non-crystalline La<sub>18.18</sub>Si<sub>18.18</sub>O<sub>63.64</sub> (at.%), Re replacing Si, site average
functional: HSE06
remark: this method missed its lab check; a learned potential made the glass
vertical charge transition level above the VBM, charge +1 to +2: 0.88 eV
E<sub>CBM</sub> − ε<sub>vert</sub>(+1→+2): 4.96 eV
vertical charge transition level above the VBM, charge +1 to 0: 4.68 eV
E<sub>CBM</sub> − ε<sub>vert</sub>(+1→0): 1.15 eV
vertical charge transition level above the VBM, charge 0 to +1: 1.58 eV
E<sub>CBM</sub> − ε<sub>vert</sub>(0→+1): 4.26 eV

non-crystalline (SiO<sub>2</sub>)<sub>0.876</sub>(La<sub>2</sub>O<sub>3</sub>)<sub>0.124</sub>
functional: r2SCAN+rVV10
remark: a learned potential made the glass
c<sub>v</sub> (harmonic, 500 K): 0.702 J/g·K
c<sub>v</sub> (harmonic, 600 K): 0.742 J/g·K

non-crystalline Hf<sub>0.59</sub>Zr<sub>0.41</sub>O<sub>1.286</sub>N<sub>0.476</sub>
functional: r2SCAN+rVV10
remark: a learned potential made the glass; this method failed its lab check; its conductivities tend to be low
Allen–Feldman (AF) thermal conductivity at room temperature: 0.862 W/m·K
coefficient of thermal diffusivity at room temperature: 0.348 mm²/s

non-crystalline Al<sub>40</sub>O<sub>60</sub> (at.%), Pd replacing Al, site average
functional: HSE06
remark: this method failed its lab check; a learned potential made the glass
effective correlation energy U for charge state 0: 1.09 eV
effective correlation energy U for charge state -1: 1.49 eV
effective correlation energy U for charge state -2: 0.87 eV